Simulation summary

Compound & Symmetry & System & Method & Remark & Result & expt. \\
\hline
Mn2La2O3Te2 & I4/mmm, tetragonal & - & TPSS & - & calculated band gap 0.54 eV & - \\
Br3F & Cmc2_1, orthorhombic & at 6 GPa & r2SCAN+D4 & - & calculated band gap 1.15 eV & - \\
Si3H12GaN & R3m, rhombohedral & - & vdW-DF2 & without LO-TO splitting & top optical phonon 2241 cm-1 & - \\
Al2AgZn & P4/mmm, tetragonal & - & HSEsol & - & density of states within about 0.2 eV of the Fermi level 0.279 states/eV per atom & - \\
LiVOsSn & F-43m & - & PBE0 & - & calculated smallest direct gap 2.033 eV & - \\
CuMoTi & P4/nmm, tetragonal & - & DFT (LDA) & doubtful: it includes the strain energy of another functional's geometry & energy of formation -0.16 eV/atom & - \\
Pd2Zr3Hf & P4mm, tetragonal & at 8 GPa & MS-B86bl & - & volume 18.7 Å³/atom & - \\
double perovskite NbScBa2O6 & - & - & DFT-PBEsol & doubtful: two programs disagree under PBEsol & static permittivity 53.0 & NbScBa2O6 (phase not stated): static permittivity = 35.7 (ceramic, microwave) \\